ωB97X-D3(BJ) gives the gas-phase oxidative addition Pt(CH2CHCH2)2 + CH3OH → PtH(CH2CHCH2)2(CH3O) (remark: a species has a lower, rearranged form) a Hirshfeld charge on the Pt in the product of 0.50 e.